Computed values

According to r2SCAN on HSE06 geometries, Au on Si's site next to B on Si's site in diamond cubic Si [Fd-3m] (charge 0, spin 1, about C1 symmetry, nucleus: Si with 4 Si at 2.35 to 2.36 Å, 6.82 Å from the atom with the most spin) (remark: the ground state is unsure; the isotropic part lacks core polarization) has an isotropic ²⁹Si hyperfine coupling a of -13.3 MHz and an axial ²⁹Si hyperfine coupling b (A∥ = a + 2b) of -2.36 MHz. At the r2SCAN on HSE06 geometries level, a substitutional B impurity at the Si site next to a substitutional P impurity at the Si site in beta-N4Si3 [P6_3/m] (charge -1, spin 1/2, about C1 symmetry, nucleus: Si with 4 N at 1.72 to 1.74 Å, 3.15 Å from the atom with the most spin) (remark: this charge is never the stable one; the isotropic part lacks core polarization) shows an isotropic ²⁹Si hyperfine coupling a of -93.4 MHz and an axial ²⁹Si hyperfine coupling b (A∥ = a + 2b) of -4.94 MHz. At the DD-PBE0 on HSE06 geometries level, a substitutional As impurity at the Si site next to a substitutional As impurity at the Si site in α-quartz O2Si (charge +1, spin 1/2, about C1 symmetry, nucleus: Si with 4 O at 1.61 to 1.64 Å, 3.19 Å from the atom with the most spin) (remark: this charge is never the stable one; the isotropic part lacks core polarization) shows an isotropic ²⁹Si hyperfine coupling a of -27.7 MHz and an axial ²⁹Si hyperfine coupling b (A∥ = a + 2b) of -2.13 MHz. According to DFT-HSE06, a missing N atom next to interstitial H in sinoite (N2OSi2) (charge +1, spin 1/2, about C1 symmetry, nucleus: Si with 1 O at 1.60 Å and 2 N at 1.69 to 1.71 Å, with the most spin) (remark: this charge is never the stable one; the isotropic part lacks core polarization) has an isotropic ²⁹Si hyperfine coupling a of -328 MHz and an axial ²⁹Si hyperfine coupling b (A∥ = a + 2b) of -29.6 MHz. At the PBEsol on HSE06 geometries level, N on C's site next to interstitial O in 4H-SiC [P63mc] (4H polytype, charge 0, spin 1/2, on the quasi-cubic site of C, about Cs symmetry, nucleus: Si with 1 O at 1.62 Å, 2 C at 1.85 Å and 1 N at 1.95 Å, with the most spin) (remark: this charge is never the stable one; the isotropic part lacks core polarization) shows an isotropic ²⁹Si hyperfine coupling a of -242 MHz and an axial ²⁹Si hyperfine coupling b (A∥ = a + 2b) of -25.4 MHz.